Calculated properties

| Compound | Space group | System | Theory | Calculated bandgap [eV] |
|---|---|---|---|---|
| MgCdNF | P3m1 | at 1.5 GPa | HSE | 0.24 |
| orthorhombic NiPtFe<sub>2</sub> | Cmmm | -1% uniaxial strain along [001] | DFT-LDA | 0.00 |